First-principles data

monoclinic Ag1 Au1 I2 In2 N2 in C2 by LDA (remark: doubtful: it includes the strain energy of another functional's geometry) -> excess enthalpy over a mechanical mixture of I212121 AgInNI and I212121 AuInNI -4.437 meV atom⁻¹